Computed values

HSE06 on r²SCAN geometries run on cubic gallium(III) arsenide (F-43m), H_i at the Ga-terminated core of the 90° Shockley partial, Burgers vector 1/6⟨112⟩, line along ⟨110⟩, glide plane (111), core structure: glide set, with the double-period reconstruction, one defect per 16.0 Å of line (remark: the same calculation in r2SCAN missed its lab check in Si; includes the potential of a charged line, which depends on the cell) finished: dislocation binding energy for a Fermi level 0.45 eV above the valence band maximum, positive if attractive = 1.56 eV, dislocation binding energy for a Fermi level 1.19 eV above the valence band maximum, positive if attractive = 1.01 eV
HSE06 on r²SCAN geometries run on amorphous InGaZnO_x (In/Ga/Zn molar ratio 5/1/3), O atom (of a hydroxyl; neighbours Ga at 1.89 Å (which has 4 O), In at 2.16 Å (6 O); H at 1.010 Å; 1.01 Å from the defect) at interstitial H (charge -1; as a hydroxyl; nearest metals Ga at 2.4 Å, Ga at 2.5 Å, In at 2.6 Å, Zn at 3.0 Å and In at 3.1 Å) (remark: such values missed their lab check; a learned potential made the glass; it may ionize in a larger cell; metals trap two of the electrons, and in HSE06 such forms are almost never as stable as charge +1; includes a lasting rearrangement of the glass; the sign means little, as η is near 1) finished: ¹⁷O quadrupole coupling constant (C_Q) = 5.18 MHz, η_Q = 0.76
r2SCAN meta-GGA run on amorphous In-Zn oxide (In:Zn = 1:3), O atom (bonded to 2 In and 2 Zn; 3.39 Å from the defect) at an O vacancy holding one H (charge -1; as H on metal; the missing O was bonded to 1 In and 3 Zn; nearest metals Zn at 1.5 Å, Zn at 2.0 Å, Zn at 2.1 Å, In at 2.1 Å and In at 3.5 Å) (remark: not checked against measurements; a learned potential made the glass; it may ionize in a larger cell; metals trap two of the electrons, and in HSE06 such forms are almost never as stable as charge +1; without the cell's charged background, about 0.2 eV higher per unit of positive charge; with the core hole its sign may differ) finished: ΔE_B(O 1s, initial state) with respect to the pristine-film O average = -0.14 eV, initial-state contribution to the O 1s binding energy shift, referenced to the same atom with no defect present = -0.32 eV
harmonic transition-state theory on rev-vdW-DF2 run on CH2CH(CH2)O* → CH2CH(CH)O* + H* on Mo(111) (remark: this method missed its lab check on barriers) finished: lg(k_fwd/s⁻¹) at 200 °C = 6.8, lg(k_fwd/s⁻¹) at 300 °C = 7.8, lg(k_fwd/s⁻¹) at 400 °C = 8.6, lg(k_rev/s⁻¹) at 300 °C, site-normalised, unit coverages = 4.8
PBEsol (partly with r²SCAN force constants) + T-matrix and Boltzmann transport run on 3C-silicon carbide, Zn_{i} center, +2 charge state, 1 × 10²⁰ defects per cm³, at 300 K within the relaxation time approximation, excluding scattering by free carriers (remark: the same calculation in r2SCAN missed its lab check on dopants that give free carriers; the defect's scattering is probably a little low; may not be converged in the phonon mesh) finished: phonon frequency at 50% cumulative lattice thermal conductivity = 2.1 THz, phonon mean free path Λ corresponding to a normalized cumulative thermal conductivity of 50% = 1600 nm
r²SCAN + Boltzmann transport with a constant mean free path run on fluorite-type In2Pt, structure optimized with r2SCAN (remark: this method missed its lab check) finished: weak-field ordinary Hall coefficient at 295 K = 0.646 ×10⁻¹⁰ m³/C
PBE0-D3(BJ) run on gas-phase reaction PH2(CF3) → PH2 + CF3 finished: d(P-C) to the leaving ligand in the reactant = 1.882 angstrom, total Mayer-Wiberg bond order to the leaving ligand = 0.94, relaxed stretching force constant of the bond being broken = 268 N/m, net charge on the dissociating ligand in the undissociated reactant from Bader analysis = -0.58 e, non-ZPE-corrected dissociation energy to fragments in their unrelaxed geometries = 316 kJ/mol
r²SCAN+rVV10 run on extra hydrogen atom in an interstitial position near the boundary between HfO2 (amorphous) and MoS2 (monolayer), inside the amorphous HfO2 film, 4.3 Å off interface 1, +1 state bonded to 1 hafnium and 1 oxygen, -1 state bonded to 2 hafnium (remark: one site in one model; its depth differs with its charge; the same calculation in HSE06 missed its lab check) finished: effective correlation energy U for defect charge q = 0 = -3.59 eV
harmonic transition-state theory on rev-vdW-DF2 run on conversion of surface-bound cyclo[CH(O)CHCH2CH2CHCH] to cyclo[CH(O)CHCH2CHCHCH] by O adatoms, with OH* as co-product, on Ir(111) (remark: this method missed its lab check on barriers; a lower path, on which other bonds change too, may exist) finished: log10 of the forward rate constant in s⁻¹ at 200 °C, per site at unit coverages = 1.5, log10 of the forward rate constant in s⁻¹ at 300 °C, per site at unit coverages = 3.6, log10 of the forward rate constant in s⁻¹ at 400 °C, per site at unit coverages = 5.1, lg(k_rev/s⁻¹) at 300 °C, site-normalised, unit coverages = -0.5
PBE0-D3(BJ)/SMD//B3LYP-D4 run on In-Sb bond breaking by HCl(aq) in InSb modeled as an In(OH)2(H2O)-SbH2 cluster, microsolvated by 3 additional H2O, c(preassociated etchant) = 1 mol/L, entering ligand first adds to the metal center (remark: this method missed its lab check; the metal has fewer neighbors than in many solids, so may react far more easily than its film; the metal may hold too few waters; ωB97M-V's barriers on metals are below measured ones) finished: activation free energy at 25 °C (largest rise from the reactants or any earlier minimum) = 128.3 kJ/mol, log10 of the reaction rate per bond in 1/s from the Eyring equation at 25 °C with the preassociated etchant complex at 1 M = -9.7
r²SCAN on r²SCAN+rVV10 geometries run on TiN(100) (clean surface), surface N atom (bonded to 5 Ti, and to Si of the adsorbate; level with the adsorbate-free surface's top heavy atom) beside intact adsorbed trisilylamine, adsorption density 0.86 nm⁻² (remark: at best metastable, as a reacted form is lower) finished: Q_Bader of N (ground state) = -2.04 e, q_Bader(N) with the core hole (hole charge included) = -1.64 e
r²SCAN-D4/SMD//B3LYP-D4 run on the aqueous reaction H2O + SiF2(OH)2 → HF + SiF(OH)3, undissociated molecules at 1 mol/L in pure water, no explicit solvent (remark: checked against only a few measurements; the continuum hydrates HF too weakly) finished: reaction free energy at 25 °C = 31.4 kJ/mol
LAK + Boltzmann transport with a constant mean free path run on tetragonal strontium palladium germanide (SrPd2Ge2) (I4/mmm), structure optimized with r2SCAN (remark: the same calculation in r2SCAN missed its lab check) finished: Hall carrier concentration n_H at 295 K (from the magnitude of the mean R_H) = 15.0 ×10²² cm⁻³, Hall mobility per nm of mean free path at 295 K = 0.371 cm² V⁻¹ s⁻¹
PBE0-D3(BJ) run on gaseous [Ge(NH2)2]2 finished: smallest Ge-N interatomic distance, central atom to ligand = 1.876 angstrom, maximum centre–ligand Ge–N bond distance = 2.065 angstrom, IAO partial charge of the central Ge atom = 0.57 e, q(Ge) of the central atom from Bader analysis = 1.12 e, r(M···M) between the two central atoms = 3.147 angstrom
r²SCAN with HSE06 band edges run on wurtzite BeO (P63mc), interstitial Si, with the pure elements as reservoirs (remark: a lower state may be missing; an unsure finite-size correction; not checked against measurements) finished: formation energy (E_F = E_g/2) = 10.26 eV, lowest-formation-energy charge state at midgap = 2 e
r2SCAN meta-GGA run on Al substituting for Ni in amorphous Ni55W45, site-averaged (remark: this method missed its lab check; a learned potential made the glass; only 1 site gave a value; sites were chosen for an easy hop of the host's atom) finished: difference in vacancy-mediated diffusion activation energy from Ni self-diffusion, taken as barrier difference less vacancy binding energy = -0.40 eV
r²SCAN-D4//PBE0-D3(BJ) run on gas-phase reaction Si(OiPr)4 → Si(OH)(OiPr)3 + propene (remark: not checked against measurements) finished: molar enthalpy of reaction, Δ_rH_m, at 298 K = 68.1 kJ/mol
HSE06 on r²SCAN geometries run on amorphous InGaZnO4 (cooled at 3 K/ps), O atom (bonded to 2 In and 1 Ga at 1.85 to 2.13 Å), defect-free, quenched sample 2 (remark: such values missed their lab check; a learned potential made the glass) finished: ¹⁷O quadrupole coupling constant (C_Q) = 6.22 MHz
rev-vdW-DF2//r²SCAN+rVV10 run on Ru(0001) with 6.0 Cl/nm² on the terrace, etch step *RuOCl + *Cl → RuOCl2(g) (the Ru is an adatom, and takes Cl from the terrace), periodic surface cell, 1.01 nm² in area (remark: not checked against measurements; a higher saddle may lie on the way; the saddle may be that of another motion) finished: activation energy of the reverse reaction, measured from the adsorbed products = 0.30 eV
r²SCAN+rVV10//rev-vdW-DF2 run on surface reaction Al(CH3)2Cl* + TaF5* ⟶ Al(CH3)2ClF* + TaF4* on the Al-terminated Al3Ta(110) slab (remark: this method puts whole depositions too far uphill) finished: energy of reaction with all species adsorbed separately = -0.18 eV
DD-r²SCAN run on beta-Si3N4 (P63/m), Zr on Si's site, net spin 1 μB at charge -1 and 0 μB at charge -2 finished: mass-weighted structural difference ΔQ = (Σ m_i ΔR_i²)^½ between charge states -1 and -2 = 2.29 amu^½ Å, maximum atomic displacement between charge states -1 and -2 = 0.23 angstrom
r²SCAN+rVV10 run on single Bi atom on freestanding 1H-phase MoS2 monolayer with both S atoms removed from each of two neighbouring columns (remark: not checked against measurements) finished: permeation barrier across the sheet, referenced to the landing site = 3.53 eV
r²SCAN on HSE06 geometries run on HfSiO4 (I41/amd), N on O's site, charge +3, spin 1, about C1 symmetry, nucleus: N with 1 O at 1.29 Å and 2 Hf at 2.52 to 2.89 Å, part of the defect and with the most spin (remark: this charge is never the stable one; a lower, rearranged state exists) finished: C_Q(¹⁴N) = 2.70 MHz, site spin magnetisation (Voronoi-cell integration) = 1.475 electrons
r²SCAN-D4//ωB97X-D3(BJ) run on gas-phase dissociative ionization e⁻ + Si(nBu)Cl2 → SiCl2 + nBu⁺ (rearranged) + 2 e⁻ (remark: not checked against measurements) finished: thermochemical threshold E_th(0 K) = 9.10 eV
HSE06 hybrid DFT run on KCu4Sb2 (R-3m), r2SCAN structure finished: areal ballistic conductance for transport normal to the (0001) plane = 0.0163 ×10¹⁵ S/m², areal ballistic conductance for transport normal to the (10-10) plane = 0.411 ×10¹⁵ S/m², areal ballistic conductance for transport normal to the (11-20) plane = 0.388 ×10¹⁵ S/m², areal ballistic conductance for transport normal to the (10-11) plane = 0.408 ×10¹⁵ S/m²
RPBE//r²SCAN+rVV10 run on Si(111) with one F on each top Si atom, etch step ClF3(g) → ClF (near the surface, with no covalent bond to it) + 2 F (together on the site's own Si), with the surface's Si-Si (the named bond) parted (the first reaction of ClF3 near the Si-Si back bond of (*Si)3SiF), periodic surface cell, 1.15 nm² in area (remark: r2SCAN+rVV10 missed its lab check on barriers; a structure isn't fully relaxed; another bond may react more easily) finished: activation energy from the adsorbed state = 0.17 eV, ΔE_TS (relative to the separated reactants) = 0.60 eV, E_a,rev = 3.80 eV, highest overall barrier between any state and a later state on the energy profile = 0.60 eV
r2SCAN meta-GGA run on wurtzite-structure ZnS with 8.33% of its cation sites occupied by Mg, unstressed single-domain crystal, disorder represented by a single Zn44Mg4S48 quasirandom cell (remark: not checked against measurements) finished: piezoelectric stress coefficient e33 = 0.21 C/m², piezoelectric stress coefficient e31 = -0.16 C/m², piezoelectric stress coefficient e15 = -0.12 C/m², effective piezoelectric stress coefficient e31,f of a clamped film = -0.22 C/m²
r²SCAN+rVV10 run on a free-standing (011) film of 5 cation layers cut from polar orthorhombic (Pmn21) HfO2, indexed on a 3.4 × 5.1 × 3.8 Å cell, 1×2 cell, with 1 × (O²⁻ added on the positive face and O²⁻ taken off on the negative face) per 87 Å² cell (remark: not checked against measurements; it may have no barrier to the lower form; only metastable) finished: layer-averaged cation Bader charge (cation layer 1, numbered from the positive face of the polarisation) = 2.64 e, layer-averaged cation Bader charge (cation layer 2, numbered from the positive face of the polarisation) = 2.65 e, layer-averaged cation Bader charge (cation layer 3, numbered from the positive face of the polarisation) = 2.66 e, layer-averaged cation Bader charge (cation layer 4, numbered from the positive face of the polarisation) = 2.66 e, layer-averaged cation Bader charge (cation layer 5, numbered from the positive face of the polarisation) = 2.63 e
PBEsol ΔSCF on r²SCAN+rVV10 geometries run on InP(110) (clean surface), S atom (bonded to H and C, and to In of the surface) of intact adsorbed EtSH, adsorption density 0.68 nm⁻² (remark: its lab check passed, but had no case like this) finished: BE(S 2p3/2) relative to E_vac of the surface prior to adsorption (single-line experimental calibration) = 168.60 eV
scalar-relativistic MP2 run on isolated Be⁰–N⁰ atom pair, lowest state found, head-on (180° c.m. scattering), c.m. energies (remark: not checked against measurements) finished: classical turning point at 1000 eV = 0.1701 angstrom, classical turning point at 3000 eV = 0.0837 angstrom
RPBE on rescaled r²SCAN geometries run on cubic elemental silver (Fm-3m), F_{i} center, most stable position, F coordination: 6 Ag, F source: F2(g) (remark: not checked against measurements) finished: solution energy E_sol excluding zero-point energy = -0.84 eV, solution energy including r2SCAN zero-point energy = -0.82 eV
ωB97M-V//PBE0-D3(BJ) run on gaseous PtMe2(PMe3)2 finished: electronic ground-state spin multiplicity = 1